DFT results

Compound & Symmetry & Method & Mass density [g/cm3] & Energy relative to competing phases [meV atom⁻¹] & Cohesive energy per atom [eV/atom] \\
\hline
LiAg2SbS4 & I-4 & r²SCAN+rVV10 & 4.29 & 22 & 3.32 \\